[r2SCAN shifted to the HSE06 gap with spin–orbit coupling] rhombohedral RbBiCu2Cl6 in R-3: calculated excess of the optical onset over the energy gap = 0.06 eV, direct optical absorption onset E_onset at 10 μm⁻¹ = 2.79 eV, α_dir(589 nm) = 0.00 per μm, ideal solar cell efficiency η (thickness L = 0.5 μm, direct absorption) = 8.4 %
[r2SCAN shifted to the HSE06 gap] tetragonal Mn2HfS4 in P4_122: calculated excess of the optical onset over the energy gap = 0.75 eV, direct optical absorption onset E_onset at 10 μm⁻¹ = 2.95 eV, α_dir(589 nm) = 0.97 per μm, ideal solar cell efficiency η (thickness L = 0.5 μm, direct absorption) = 15.5 %
[r2SCAN shifted to the HSE06 gap] monoclinic Na2CdPtO4 in P2/m: calculated excess of the optical onset over the energy gap = 0.91 eV, direct optical absorption onset E_onset at 10 μm⁻¹ = 4.38 eV, α_dir(589 nm) = 0.00 per μm, ideal solar cell efficiency η (thickness L = 0.5 μm, direct absorption) = 2.7 %
[r2SCAN+rVV10 shifted to the HSE06 gap] monoclinic RbCuAsCl6 in C2: calculated excess of the optical onset over the energy gap = 0.03 eV, direct optical absorption onset E_onset at 10 μm⁻¹ = 4.81 eV, α_dir(589 nm) = 0.00 per μm, ideal solar cell efficiency η (thickness L = 0.5 μm, direct absorption) = 11.0 %
[r2SCAN shifted to the HSE06 gap] La2PuO6 in Immm: calculated excess of the optical onset over the energy gap = 0.17 eV, direct optical absorption onset E_onset at 10 μm⁻¹ = 2.53 eV, α_dir(589 nm) = 2.1 per μm, ideal solar cell efficiency η (thickness L = 0.5 μm, direct absorption) = 20.9 %
[r2SCAN+rVV10 shifted to the HSE06 gap] monoclinic Tl4SnS4 in P2_1/c: calculated excess of the optical onset over the energy gap = 0.17 eV, direct optical absorption onset E_onset at 10 μm⁻¹ = 2.51 eV, α_dir(589 nm) = 0.00 per μm, ideal solar cell efficiency η (thickness L = 0.5 μm, direct absorption) = 15.2 %
[r2SCAN+rVV10 shifted to the HSE06 gap] triclinic C14H16Cl2N2O6 in P-1: calculated excess of the optical onset over the energy gap = 0.03 eV, direct optical absorption onset E_onset at 10 μm⁻¹ = 3.07 eV, α_dir(589 nm) = 0.00 per μm, ideal solar cell efficiency η (thickness L = 0.5 μm, direct absorption) = 7.0 %
[r2SCAN shifted to the HSE06 gap] monoclinic NaLiRuO3 in C2/m: calculated excess of the optical onset over the energy gap = 0.06 eV, direct optical absorption onset E_onset at 10 μm⁻¹ = 2.23 eV, α_dir(589 nm) = 0.00 per μm, ideal solar cell efficiency η (thickness L = 0.5 μm, direct absorption) = 17.4 %